According to DD-PBE0 on HSE06 geometries, the point defect Ru_{Zr} in monoclinic zirconium dioxide (charge -3, spin 1/2, about C1 symmetry, nucleus: Zr with 7 O at 2.12 to 2.30 Å and 1 Ru at 2.68 Å, 2.68 Å from the atom with the most spin) (remark: hardly checked against measurements for such a metal; this charge is never the stable one; the isotropic part lacks core polarization) has an anisotropic component (A∥ − A_iso)/2 of the ⁹¹Zr hyperfine tensor of 1.15 MHz.